YMn6Ge6 (P6/mmm); r2SCAN; density 7.49 g/cm³; energy above competing phases 35 meV/atom; cohesive energy 3.88 eV/atom; states at Fermi level 0.26 per eV per atom
Hf5CoIn3 (I4mm); r2SCAN; density 11.75 g/cm³; cohesive energy 5.11 eV/atom; states at Fermi level 0.603 per eV per atom